First-principles data

Calculations on Au2Sr2SbAs in P-6m2, No. 187 with r2SCAN+rVV10 yield an unscreened intraband plasma energy of 1.51 eV, a lowest of the three principal unscreened plasma energies of 0.33 eV, a lowest plasmon energy of 12.29 eV, a solar absorptance of an opaque sample of 58 %, a T_vis of a 10 nm film of 21 % and a hyperbolic window width of 0.00 eV.

With r2SCAN, we obtain for Sn4Ag6Ba in P-6m2, No. 187 an interband part of Im ε(ω) at a photon energy of 0.5 eV of 104, an interband part of Im ε(ω) at a photon energy of 0.75 eV of 75, an interband part of Im ε(ω) at a photon energy of 1 eV of 49, an interband part of Im ε(ω) at a photon energy of 1.25 eV of 33, an interband part of Im ε(ω) at a photon energy of 1.5 eV of 19 and an interband part of Im ε(ω) at a photon energy of 2 eV of 12.

Calculations on AlMg2Ca8 in Imm2, No. 44 with r2SCAN yield an interband part of Im ε(ω) at a photon energy of 0.5 eV of 82, an interband part of Im ε(ω) at a photon energy of 0.75 eV of 46, an interband part of Im ε(ω) at a photon energy of 1 eV of 32, an interband part of Im ε(ω) at a photon energy of 1.25 eV of 20, an interband part of Im ε(ω) at a photon energy of 1.5 eV of 14 and an interband part of Im ε(ω) at a photon energy of 2 eV of 7.7.

With r2SCAN, we obtain for Li4B9S9 in P-1, No. 2 a hull distance of 0.0 meV atom⁻¹, an atomisation energy per atom of 4.80 eV per atom and a mass density of 1.78 g/cc.

In experiments on ZnS (wurtzite, P63mc), the hole mass is 1.4 m_e (along c, A valence band). In experiments on ZnS (α, P63mc), the hole mass is 0.5 m_e (in the basal plane). Calculations on ZnS (zinc monosulfide) in P3m1, No. 156 with r2SCAN yield a basal-plane hole effective mass of 1.1 m₀ and a m*h,∥c of 2.6 m₀.

With r2SCAN+rVV10, we obtain for C30H28N2O4 in P-1, No. 2 an electron band mass of 12.00 m₀.

With r2SCAN, we obtain for PdCaSr3 in C2/m, No. 12 a PDOS(EF) of strontium 4d orbitals per eV per atom of Sr of 0.65, a PDOS(EF) of calcium 3d orbitals per eV per atom of Ca of 0.35 and a PDOS(EF) of palladium 4d orbitals per eV per atom of Pd of 0.036.

With r2SCAN, we obtain for FeHfGe2 in P4/nmm, No. 129 a ρλ along the worst axis of 100 ×10⁻¹⁶ Ω m².

Calculations on Y2RbCsSe4 in P-6m2, No. 187 with r2SCAN yield a r2SCAN Eg w/o SOC of 2.31 eV.

With r2SCAN, we obtain for Ta3ScPb4O13 in R3m, No. 160 an unsigned quadrupole coupling constant (QCC) of Ta of 1341 MHz and a highest zero-field quadrupole resonance frequency of the Ta nuclei of 277 MHz.

Calculations on C16H13ClN2O3 in Cc, No. 9 with r2SCAN+rVV10 shifted to the HSE06 gap yield an absorption threshold for vertical transitions at α = 1 μm⁻¹ of 3.34 eV, a calculated absorption onset relative to the band gap of 0.14 eV, an absorption threshold for vertical transitions at α = 10 μm⁻¹ of 3.35 eV, an optical absorption coefficient for vertical transitions at a wavelength of 589 nm of 0.00 per μm and an ideal solar cell efficiency for a 0.5 μm thick absorber with direct absorption only of 1.9 %.

With r2SCAN, we obtain for Pd2Rh2Ce2LaSi4 in Immm, No. 71 a PDOS(EF) of lanthanum 5d orbitals per eV per atom of La of 0.76, a PDOS(EF) of lanthanum 4f orbitals per eV per atom of La of 0.069, a PDOS(EF) of cerium 5d orbitals per eV per atom of Ce of 0.77, a PDOS(EF) of cerium 4f orbitals per eV per atom of Ce of 0.89, a PDOS(EF) of rhodium 4d orbitals per eV per atom of Rh of 0.29 and a PDOS(EF) of palladium 4d orbitals per eV per atom of Pd of 0.19.